compound & symmetry & case & theory & remark & magnetic moment [μB/atom] & experiment \\
\hline
Dy2CuGa & P4/mmm & -2.25% uniaxial strain along [001] & HISS & not the ground state & 2.58 & - \\
DyIrAl2 & Cmcm & - & r2SCAN & not the ground state & 1.28 & - \\
VMoS3Se & P3m1 & - & TM & - & 0.15 & - \\
TiNb3S4Se4 & P3m1 & at 3 GPa & r2SCAN+D3(BJ) & doubtful & 0.21 & - \\
ScCr2AlO6 & R3 & +1.6% uniaxial strain along [0001] & PBEsol & - & 0.60 & - \\
Sr2NiO2Cl2 & I4/mmm & spins alternating (001) planes & r2SCAN & - & 0.00 & - \\
CrAl2 & Pnma & spins alternating (010) planes & r2SCAN & - & 0.00 & - \\
Mn3CoPtNi7 & Pmm2 & - & HSE06 & - & 1.55 & - \\
FePtPd3Ni3 & Pmm2 & - & r2SCAN & - & 0.87 & - \\
MoMnAs & P4/nmm & -1.5% uniaxial strain along [100] & EV93 & - & 0.00 & - \\
TaTiVWS8 & P2/m & - & SOGGA11 & - & 0.09 & - \\
FePd4Ni4 & I4/mmm & - & PBEsol & - & 0.77 & - \\
Mn3N2 & I4/mmm & - & r2SCAN & not the ground state & 1.78 & - \\
Mn4Fe2GaSn & Pmmm & - & PBEsol & - & 1.47 & - \\
FeNiF6 & R-3 & on the lattice of FePdF6 & PBEsol & doubtful: the cells may be in different spin or electronic states, so their differences needn't come from the stated change & 0.75 & - \\
FeCo2Ni & I-4m2 & - & LDA & - & 1.51 & - \\
C6H15Cl3CuN2O & Pna21 & at 1.5 GPa & rVV10 & - & 0.04 & - \\
La2MnIr4As3 & P-4m2 & - & MGGAC & not the ground state & 0.39 & - \\
Sc2MnCuGe4 & Amm2 & - & v2-sregTM & - & 0.19 & - \\
Fe2TlTe3 & Cmcm & spins up-up-down-down & MS0 & - & 0.00 & - \\
VPbO2 & R-3m & - & PBEsol & - & 0.44 & - \\
CuOF & C2/m & - & r2SCAN+D3(BJ) & doubtful & 0.33 & - \\
Pt2Co3 & P-3m1 & - & PBEsol+SOC & - & 1.27 & - \\
Zr2OsCo & R-3m & +3% biaxial strain in the (110) plane & HSE06 & not the ground state & 0.00 & - \\
Pd9NiIn2 & P4/mmm & - & mBEEF & - & 0.19 & - \\
Fe3Pt4Al & Pmmm & - & LDA & - & 1.15 & - \\
Sc2ZrTiCo4 & P4/mmm & - & LDA & - & 0.20 & - \\
Ca4Mn3Zn & Pmm2 & at 3 GPa & r2SCAN & - & 1.42 & - \\
NbMn2Te6 & C2/m & +1.6% biaxial strain in the (010) plane, other dimensions held & r2SCAN+rVV10 & - & 0.56 & - \\
VPt2S6 & R-3 & spins alternating (0001) planes & rVV10 & - & 0.00 & - \\
face-centered cubic Ni & - & +1.5% biaxial strain in the (110) plane & LDA & - & 0.57 & unstrained Ni (Fm-3m): saturation moment per atom = 0.6 μB (bulk value) \\
HoNi3B2 & P6/mmm & - & PBEsol & not the ground state & 0.63 & - \\